Calculated properties

At the r2SCAN+rVV10//rev-vdW-DF2 level, niobium pentabromide in #62 (remark: not checked against measurements) shows a harmonic free energy of formation at 200 °C (from solid Nb and Br2 gas at 1 bar) of -0.943 eV/atom, a harmonic free energy of formation at 300 °C (from solid Nb and Br2 gas at 1 bar) of -0.881 eV/atom and a harmonic free energy of formation at 400 °C (from solid Nb and Br2 gas at 1 bar) of -0.819 eV/atom. According to optB88-vdW//rev-vdW-DF2, dizirconium silicide in #140 (remark: not checked against measurements) has a harmonic free energy of formation at 200 °C of -0.709 eV/atom, a harmonic free energy of formation at 300 °C of -0.704 eV/atom and a harmonic free energy of formation at 400 °C of -0.699 eV/atom.